Calculated properties

Calculations on a Ta_i center in zinc-blende GeSi with DFT-r2SCAN yield a distance from the Ta atom to its nearest neighbour, Si (charge 0) of 2.42 Å and a distance from the Ta atom to its nearest neighbour, Si (charge -1) of 2.42 Å.
With DFT-r2SCAN, we obtain for a Ta_i center in diamond cubic elemental silicon a distance from the Ta atom to its nearest neighbour, Si (charge +2) of 2.48 Å, a distance from the Ta atom to its nearest neighbour, Si (charge 0) of 2.41 Å and a distance from the Ta atom to its nearest neighbour, Si (charge -1) of 2.41 Å.